compound & method & result \\
\hline
Si:Te (thickness 7 µm, background doping 6e14 cm⁻³) & PBE plus HSE06's difference at one k-point, with HSE06 band edges & first trap level above E_v 0.643 eV; depth of the last level below the conduction band edge 0.210 eV \\
Te–Ga pair in 2 µm thick Si doped to 8 × 10¹⁵ cm⁻³ & VASP (PBE, one k-point) & first trap level above E_v 0.836 eV; depth of the last level below the conduction band edge 0.318 eV; log10 dark current -20.1 A/cm² \\